Calculated properties

DD-PBE0 on HSE06 geometries gives the (Zr_In–Va_In) defect complex in bixbyite In₂O₃ (charge -1, spin 1/2, on the In site with 6 O at a mean 2.18 Å and the In site with 6 O at a mean 2.19 Å, about C1 symmetry, nucleus: O with 4 In at 2.16 to 2.22 Å, 2.66 Å from the atom with the most spin) (remark: this charge is never the stable one) an isotropic part of the ¹⁷O hyperfine tensor of -6.21 MHz, an A_dip(¹⁷O) (A∥ = A_iso + 2A_dip) of -10.5 MHz and a site spin magnetisation (Voronoi-cell integration) of 0.057 electrons.
DFT-HSE06 gives the (C_O–Cuᵢ) defect complex in α-quartz SiO₂ (P3₂21) (charge +2, spin 1/2, about C1 symmetry, nucleus: O with 2 Si at 1.69 to 1.70 Å and 1 Cu at 1.89 Å, 3.24 Å from the atom with the most spin) (remark: may be spin-contaminated) an isotropic part of the ¹⁷O hyperfine tensor of 17.5 MHz, an A_dip(¹⁷O) (A∥ = A_iso + 2A_dip) of 4.96 MHz, a ¹⁷O quadrupolar coupling constant C_Q of 5.66 MHz, an asymmetry parameter η of 0.31, a site spin magnetisation (Voronoi-cell integration) of -0.023 electrons and a site-projected net spin of s character (PAW sphere) of -0.002 electrons.
r2SCAN on HSE06 geometries predicts that the (La_Hf–Y_Zr) defect complex in HfZrO₄ (Pc) (polar orthorhombic phase, Hf and Zr in alternate (001) planes, charge -1, spin 1/2, about C1 symmetry, nucleus: O with 2 Hf at 2.05 to 2.12 Å and 1 Zr at 2.17 Å, 2.71 Å from the atom with the most spin) (remark: this charge is never the stable one; the defect's images may have set the spin's place; in a test radical the isotropic part was over 25% off the all-electron value) has an isotropic part of the ¹⁷O hyperfine tensor of -7.87 MHz and an A_dip(¹⁷O) (A∥ = A_iso + 2A_dip) of -8.09 MHz.
DD-PBE0 on HSE06 geometries gives interstitial Au in alpha-Al2O3 (R-3c) (charge 0, spin 1/2, about C1 symmetry, nucleus: O with 3 Al at 1.80 to 1.90 Å and 1 Au at 2.19 Å, 2.19 Å from the atom with the most spin) (remark: this charge is never the stable one) an isotropic part of the ¹⁷O hyperfine tensor of -141 MHz, an A_dip(¹⁷O) (A∥ = A_iso + 2A_dip) of -21.6 MHz, a ¹⁷O quadrupolar coupling constant C_Q of -1.67 MHz and a site spin magnetisation (Voronoi-cell integration) of 0.128 electrons.
r2SCAN on HSE06 geometries gives the (Hᵢ–Hᵢ) defect complex in cubic Y₂O₃ (charge +1, spin 1/2, about C1 symmetry, nucleus: O with 4 Y at 2.24 to 2.32 Å and 1 H at 2.54 Å, 2.54 Å from the atom with the most spin) (remark: this charge is never the stable one; in a test radical the isotropic part was over 25% off the all-electron value) an isotropic part of the ¹⁷O hyperfine tensor of -15.2 MHz and an A_dip(¹⁷O) (A∥ = A_iso + 2A_dip) of -9.74 MHz.
DFT-HSE06 gives the (La_Zr–Va_O) defect complex in ZrSiO₄ (I4₁/amd) (charge -2, spin 1/2, about Cs symmetry, nucleus: O with 1 Si at 1.61 Å, 1 Zr at 2.08 Å and 1 La at 2.60 Å, 4.67 Å from the atom with the most spin) an isotropic part of the ¹⁷O hyperfine tensor of -6.31 MHz, an A_dip(¹⁷O) (A∥ = A_iso + 2A_dip) of -0.61 MHz, a ¹⁷O quadrupolar coupling constant C_Q of -3.43 MHz, an asymmetry parameter η of 0.04, a site spin magnetisation (Voronoi-cell integration) of 0.005 electrons and a site-projected net spin of s character (PAW sphere) of 0.001 electrons.
r2SCAN on HSE06 geometries predicts that N on O's site next to Ti on Mg's site in MgO (Fm-3m) (charge -1, spin 1, about C2 symmetry, nucleus: O with 5 Mg at 2.02 to 2.14 Å and 1 Ti at 2.20 Å, 2.2 Å from the atom with the most spin, mean of 2 alike) (remark: in a test radical the isotropic part was over 25% off the all-electron value) has an isotropic part of the ¹⁷O hyperfine tensor of -2.33 MHz and an A_dip(¹⁷O) (A∥ = A_iso + 2A_dip) of 1.27 MHz.
PBEsol on HSE06 geometries gives Sc on Hf's site next to Ta on Hf's site in monoclinic HfO2 (P21/c) (charge -1, spin 1/2, about C1 symmetry, nucleus: O with 1 Hf at 2.01 Å, 1 Ta at 2.02 Å and 1 Sc at 2.15 Å, 2.02 Å from the atom with the most spin) an isotropic part of the ¹⁷O hyperfine tensor of 4.83 MHz, an A_dip(¹⁷O) (A∥ = A_iso + 2A_dip) of -2.92 MHz, a ¹⁷O quadrupolar coupling constant C_Q of -1.34 MHz and a site spin magnetisation (Voronoi-cell integration) of 0.038 electrons.